According to r2SCAN meta-GGA, a neutral Ta vacancy (site 1 of 2) in TaWC (P-3m1) (48-atom cell) has a mean outward relaxation of the nearest neighbours around the defect of -0.024 Å and a maximum host-atom displacement Δr_max of 0.079 Å.

According to r2SCAN meta-GGA, orthorhombic La₂AgZn₄Ge₃ (lanthanum silver zinc germanide) (#21) has an average DOS within approximately ±0.4 eV of the Fermi level of 0.262 states/eV per atom.

According to vdW-DF2, SrSnS2 (P21/m) has an electron effective mass of 0.32 mₑ.

According to HSE06 hybrid DFT, triclinic Pd₈Cd₃Ga intermetallic (#1) has an atomic volume of 16.0 Å^3/atom.

At the PET-OMat-S (machine-learned potential) level, Se substituting for In in chalcopyrite CuInS2 (I-42d) (1 in 8) shows a substitution energy of 2.75 eV.

According to HSE06 hybrid DFT, the (101) surface of LuPb2 (I4/mmm) (10.9 Å film) has a calculated VBM–CBM gap of 0.00 eV.

According to AM05, rhombohedral PdNiCu₂ intermetallic (#166) has an average DOS within approximately ±0.2 eV of the Fermi level of 0.750 states/eV per atom, an avg. Fermi velocity vF of 3.982 10⁵ m/s and a largest local magnetic moment (spin contribution) of 0.040 Bohr magnetons.

According to r2SCAN meta-GGA, a neutral Si vacancy defect (site 2 of 5) in monoclinic C₃Ge₅Si₅Sn₃ (#6) (32-atom cell, from the pure elements) has a defect formation energy of 2.59 eV.

At the r2SCAN meta-GGA level, Sb on the Ti site in n = 2 Ruddlesden–Popper O₇Sr₃Ti₂ (1 in 8) shows a substitution energy of 6.59 eV.

At the HSE06 hybrid DFT level, Rb3BAs2 (C2/c) shows a calculated maximum gap around the Fermi energy of 1.973 eV and a calculated HOMO-LUMO gap of 1.973 eV.

At the DFT (PBEsol) level, Si on the Al site (site 1 of 4) in monoclinic Al₄Ga₄N₇P (#6) (1 in 8) (remark: doubtful) shows a substitution energy of 1.54 eV.

At the HSE06 hybrid DFT level, tetragonal Cs₂F₅OSb (#107) shows a ΔHf of -2.51 eV per atom.

At the DFT (PBEsol) level, the (11-20) surface of YCuP (P-6m2) (7.8 Å film) shows an average DOS within approximately ±0.2 eV of the Fermi level of 0.729 states/eV per atom.

According to HISS+SOC, the (11-20) surface of HgZn4STe4 (R3m) (8.5 Å film) has a calculated minimum direct energy gap of 2.373 eV.

According to PBE0+SOC, trigonal As₂Ga₈P₃Sb₃ (#156) has a calculated maximum gap around the Fermi energy of 0.266 eV and a calculated HOMO-LUMO gap of 0.266 eV.

According to DFT-LDA, Au on the Ag site in hexagonal SrAg₂Al₃ intermetallic (#191) (1 in 12) (remark: doubtful: it includes the strain energy of another functional's geometry) has a substitution energy of -0.80 eV.

At the r2SCAN meta-GGA level, orthorhombic CaMg₂Rh intermetallic (#63) shows a lattice parameter along the a axis of 4.215 Å, a b of 10.48 Å and a c-axis lattice parameter of 8.045 Å.

According to DFT (PBEsol), the (010) surface of AuGaS2 (Cc) (16.8 Å film) has a valence band maximum below the vacuum level of 5.58 eV.

At the rev-vdW-DF2 level, a neutral S vacancy (site 5 of 10) in TaMo4S10 (Cm) (30-atom cell, from the pure elements) (remark: doubtful: it includes the strain energy of another functional's geometry) shows a defect formation energy of 3.35 eV.

According to BEEF-vdW, a (110) slab of tetragonal ZrTi₂C₃ (zirconium titanium carbide) (#139) (4.4 Å film) (remark: doubtful: it includes the strain energy of another functional's geometry) has a surface formation energy of 1.67 J m⁻².

At the M08-SO level, rhombohedral BaSrTl₂I₆ (barium strontium thallium iodide) (#146) shows a calculated VBM–CBM gap of 5.98 eV.

According to vdW-DF3-opt1, B19 WIr (Pmma) has an average DOS within approximately ±0.2 eV of the Fermi level of 0.622 states/eV per atom and an avg. Fermi velocity vF of 5.862 10⁵ m/s.

According to PET-OMat-S (machine-learned potential), monoclinic Ge₃Nb₂Si₃Ti (#5) has a transverse acoustic velocity vT in polycrystalline form of 3.995 km s⁻¹ and a θD from elastic constants of 528.1 K.

At the DFT (PBEsol) level, a slab model of the (100) surface of BaNiO₂ (barium nickel oxide) (about 14 Å thick, with S for the outermost O) shows a net magnetization of 0.03 μB per atom.

At the r2SCAN meta-GGA level, the (001) surface of YGeBi (Cmcm) (12.4 Å film) shows a mean nearest-neighbor separation of 2.861 Å, a vertical distance between the film's topmost and bottommost nuclei of 11.15 Å and a closest atom–atom distance of 2.474 Å.

At the r2SCAN meta-GGA level, a (100) slab of tetragonal ScNbSi (scandium niobium silicide) (#129) (7.7 Å film) shows a calculated VBM–CBM gap of 0.00 eV.

At the r2SCAN meta-GGA level, a neutral Al vacancy in L12 ScAl3 (Pm-3m) (32-atom cell, Sc-rich) shows a defect formation energy of 0.95 eV.

At the MACE-MPA-0 (machine-learned potential) level, a neutral Li self-interstitial in rhombohedral RbLi₂YCl₆ (rubidium lithium yttrium chloride) (#148) (40-atom cell, from the pure elements) shows a defect formation energy of -0.65 eV.

At the DFT-LDA level, a neutral Mn vacancy defect in kieserite-type H₂MnO₅Se (36-atom cell) (remark: not the ground state) shows a calculated maximum gap around the Fermi energy of 0.516 eV and a calculated HOMO-LUMO gap of 0.089 eV.

At the PET-OMat-S (machine-learned potential) level, a (100) slab of tetragonal AsCaNi₂Si (#107) (6.0 Å film) shows a surface formation energy of 1.09 J m⁻².

According to DFT (PBEsol), hexagonal MnMoP₂ (manganese molybdenum phosphide) (#194) has a lowest Γ-point phonon frequency excluding acoustic modes (imaginary reported as negative) of 139.1 1/cm.

According to PET-OMAD-S (machine-learned potential), tetragonal Zr₃Au₂In intermetallic (#123) has a ΔHf of -0.50 eV per atom.